Ba₂Ge₃O₈ (space group C2/m) by DFT (r2SCAN) => cell volume per atom 13.8 Å^3/atom
HfZrCO (space group R3m) by r²SCAN, with independent particles => k (film, λ = 193 nm) 1.38, film n at 193 nm 2.38, absorber thickness for OD = 3 at λ = 193 nm 75 nm